Formula  System  Theory  Remark  ¹⁷O NMR quadrupolar coupling parameter C_Q [MHz]
a-InGaZnO4 model prepared by cooling at 3 K/ps  O atom (bonded to 2 In and 2 Zn; 2.80 Å from the defect) at an O vacancy holding one H (charge +1; as H on metal; the missing O was bonded to 2 In and 1 Zn; nearest metals Zn at 2.1 Å, In at 2.1 Å, In at 2.1 Å, Ga at 3.0 Å and Zn at 3.5 Å)  LAK on r2SCAN geometries  such values missed their lab check; a learned potential made the glass  -2.36